Calculated properties

MgIn2SnAs4 (I-42m), +1.5% biaxial strain in the (001) plane / GW (G₀W₀@HSE06) / calculated bandgap energy: 0.88 eV
Cd3HgSe2Te2 (P3m1) / DFT-LDA / calculated bandgap energy: 0.00 eV